interstitial H in amorphous In-Ga oxide (In:Ga = 1:5), 180-atom sample no. 2 by r²SCAN + transition-state theory (remark: a learned potential made the glass; the activation energy is too high, to judge by measurements) => base-10 logarithm of the defect diffusivity in cm²/s at 100 °C in the +1 charge state -19.1, base-10 logarithm of the defect diffusivity in cm²/s at 200 °C in the +1 charge state -15.4, base-10 logarithm of the defect diffusivity in cm²/s at 300 °C in the +1 charge state -13.0, base-10 logarithm of the defect diffusivity in cm²/s at 400 °C in the +1 charge state -11.4
H at an interstitial site in amorphous In-Si oxide (In:Si = 14:1 at. ratio), sample #2, 152 atoms by HSE06 (relaxed in HSE06) + transition-state theory with r²SCAN prefactors (remark: a learned potential made the glass; the activation energy is too high, to judge by measurements on In-Ga-Zn oxides) => base-10 logarithm of the defect diffusivity in cm²/s at 100 °C in the +1 charge state -16.8, base-10 logarithm of the defect diffusivity in cm²/s at 200 °C in the +1 charge state -13.7, base-10 logarithm of the defect diffusivity in cm²/s at 300 °C in the +1 charge state -11.7, base-10 logarithm of the defect diffusivity in cm²/s at 400 °C in the +1 charge state -10.2
H at an interstitial site in amorphous In-W oxide (In:W = 5:1 at. ratio), sample #4, 165 atoms by HSE06 (relaxed in HSE06) + transition-state theory with r²SCAN prefactors (remark: a learned potential made the glass; the activation energy is too high, to judge by measurements on In-Ga-Zn oxides) => log₁₀(D / cm² s⁻¹) at 100 °C for EF = E_CBM, including trapping at q = -1 -19.1, log₁₀(D / cm² s⁻¹) at 200 °C for EF = E_CBM, including trapping at q = -1 -15.4, log₁₀(D / cm² s⁻¹) at 300 °C for EF = E_CBM, including trapping at q = -1 -13.0, log₁₀(D / cm² s⁻¹) at 400 °C for EF = E_CBM, including trapping at q = -1 -11.2
H interstitial defect in amorphous InGaZnO4, cooling rate = 270 K/ps, sample #6, 168 atoms by HSE06 (relaxed in HSE06) + transition-state theory with r²SCAN prefactors (remark: a learned potential made the glass; the activation energy is too high, to judge by measurements) => log₁₀(D / cm² s⁻¹) at 100 °C for EF = E_CBM, including trapping at q = -1 -19.5
hydrogen interstitial defect in amorphous In-Sn-Zn oxide of metal composition In:Sn:Zn = 3:1:2, mean of the samples by HSE06 + transition-state theory with r²SCAN prefactors (remark: a learned potential made the glass; the activation energy is too high, to judge by measurements on In-Ga-Zn oxides) => base-10 logarithm of the defect diffusivity in cm²/s at 100 °C in the +1 charge state -16.7, base-10 logarithm of the defect diffusivity in cm²/s at 200 °C in the +1 charge state -13.6, base-10 logarithm of the defect diffusivity in cm²/s at 300 °C in the +1 charge state -11.6, base-10 logarithm of the defect diffusivity in cm²/s at 400 °C in the +1 charge state -10.1
interstitial H in amorphous In-W-Zn oxide (In:W:Zn = 3:1:2), 155-atom sample no. 4 by DD-PBE0 + transition-state theory with r²SCAN prefactors (remark: a learned potential made the glass; the activation energy is too high, to judge by measurements on In-Ga-Zn oxides) => log₁₀(D / cm² s⁻¹) at 100 °C for EF = E_CBM, including trapping at q = -1 -24.9, log₁₀(D / cm² s⁻¹) at 200 °C for EF = E_CBM, including trapping at q = -1 -20.1, log₁₀(D / cm² s⁻¹) at 300 °C for EF = E_CBM, including trapping at q = -1 -16.9, log₁₀(D / cm² s⁻¹) at 400 °C for EF = E_CBM, including trapping at q = -1 -14.7
H at an interstitial site in amorphous In-Zn oxide (In:Zn = 1:5 at. ratio), mean of the samples by HISS + transition-state theory with r²SCAN prefactors (remark: a learned potential made the glass; the activation energy is too high, to judge by measurements) => log₁₀(D / cm² s⁻¹) at 100 °C for EF = E_CBM, including trapping at q = -1 -17.3
H at an interstitial site in amorphous In-Ga oxide (In:Ga = 2:1 at. ratio), sample #3, 180 atoms by HISS + transition-state theory with r²SCAN prefactors (remark: a learned potential made the glass; the activation energy is too high, to judge by measurements) => base-10 logarithm of the defect diffusivity in cm²/s at 100 °C in the +1 charge state -21.4, base-10 logarithm of the defect diffusivity in cm²/s at 200 °C in the +1 charge state -17.0
V_O defect in amorphous Ga-Zn oxide, Ga/Zn = 5/1, sample #7, 174 atoms by HISS + transition-state theory with r²SCAN prefactors (remark: a learned potential made the glass; not checked against measurements) => base-10 logarithm of the defect diffusivity in cm²/s at 100 °C in the +2 charge state -21.8, base-10 logarithm of the defect diffusivity in cm²/s at 200 °C in the +2 charge state -17.3
V_O defect in amorphous In-Ga oxide, In/Ga = 3/1, sample #5, 180 atoms by HISS + transition-state theory with r²SCAN prefactors (remark: a learned potential made the glass; not checked against measurements; corrected for the glass's own relaxation) => base-10 logarithm of the defect diffusivity in cm²/s at 100 °C in the +2 charge state -22.8, base-10 logarithm of the defect diffusivity in cm²/s at 200 °C in the +2 charge state -18.1, base-10 logarithm of the defect diffusivity in cm²/s at 300 °C in the +2 charge state -15.1, base-10 logarithm of the defect diffusivity in cm²/s at 400 °C in the +2 charge state -13.1
H at an interstitial site in amorphous In-Mg oxide (In:Mg = 5:1 at. ratio), sample #4, 145 atoms by HISS + transition-state theory with r²SCAN prefactors (remark: a learned potential made the glass; the activation energy is too high, to judge by measurements on In-Ga-Zn oxides) => base-10 logarithm of the defect diffusivity in cm²/s at 100 °C in the +1 charge state -15.8, base-10 logarithm of the defect diffusivity in cm²/s at 200 °C in the +1 charge state -12.7, base-10 logarithm of the defect diffusivity in cm²/s at 300 °C in the +1 charge state -10.6, base-10 logarithm of the defect diffusivity in cm²/s at 400 °C in the +1 charge state -9.2
V_O defect in amorphous In-Ga oxide, In/Ga = 1/1, mean of the samples by HISS + transition-state theory with r²SCAN prefactors (remark: a learned potential made the glass; not checked against measurements) => base-10 logarithm of the defect diffusivity in cm²/s at 100 °C in the +2 charge state -23.5
H_i in a-Ga2O3, sample #4, 180 atoms by HSE06 + transition-state theory with r²SCAN prefactors (remark: a learned potential made the glass; the activation energy is too high, to judge by measurements) => log₁₀(D / cm² s⁻¹) at 100 °C for EF = E_CBM, including trapping at q = -1 -19.8, log₁₀(D / cm² s⁻¹) at 200 °C for EF = E_CBM, including trapping at q = -1 -15.9, log₁₀(D / cm² s⁻¹) at 300 °C for EF = E_CBM, including trapping at q = -1 -13.3, log₁₀(D / cm² s⁻¹) at 400 °C for EF = E_CBM, including trapping at q = -1 -11.5
interstitial H in amorphous In-Hf oxide (In:Hf = 5:1), mean over samples by HSE06 (relaxed in HSE06) + transition-state theory with r²SCAN prefactors (remark: a learned potential made the glass; the activation energy is too high, to judge by measurements on In-Ga-Zn oxides) => log₁₀(D / cm² s⁻¹) at 100 °C for EF = E_CBM, including trapping at q = -1 -18.0, log₁₀(D / cm² s⁻¹) at 200 °C for EF = E_CBM, including trapping at q = -1 -14.4, log₁₀(D / cm² s⁻¹) at 300 °C for EF = E_CBM, including trapping at q = -1 -12.1, log₁₀(D / cm² s⁻¹) at 400 °C for EF = E_CBM, including trapping at q = -1 -10.5
interstitial H in amorphous Sn-Zn oxide (Sn:Zn = 1:1), 155-atom sample no. 3 by DD-PBE0 + transition-state theory with r²SCAN prefactors (remark: a learned potential made the glass; the activation energy is too high, to judge by measurements on In-Ga-Zn oxides) => base-10 logarithm of the defect diffusivity in cm²/s at 100 °C in the +1 charge state -15.9, base-10 logarithm of the defect diffusivity in cm²/s at 200 °C in the +1 charge state -12.9, base-10 logarithm of the defect diffusivity in cm²/s at 300 °C in the +1 charge state -11.1, base-10 logarithm of the defect diffusivity in cm²/s at 400 °C in the +1 charge state -9.9
hydrogen interstitial defect in amorphous In-Ga-Zn oxide of metal composition In:Ga:Zn = 3:1:1, mean of the samples by DD-PBE0 + transition-state theory with r²SCAN prefactors (remark: a learned potential made the glass; the activation energy is too high, to judge by measurements) => log₁₀(D / cm² s⁻¹) at 100 °C for EF = E_CBM, including trapping at q = -1 -18.1
interstitial H in amorphous In2O3 (in cells of 150 atoms), sample #1, 150 atoms by HSE06 + transition-state theory with r²SCAN prefactors (remark: a learned potential made the glass; the activation energy is too high, to judge by measurements on In-Ga-Zn oxides) => base-10 logarithm of the defect diffusivity in cm²/s at 100 °C in the +1 charge state -17.6, base-10 logarithm of the defect diffusivity in cm²/s at 200 °C in the +1 charge state -14.2, base-10 logarithm of the defect diffusivity in cm²/s at 300 °C in the +1 charge state -11.9, base-10 logarithm of the defect diffusivity in cm²/s at 400 °C in the +1 charge state -10.4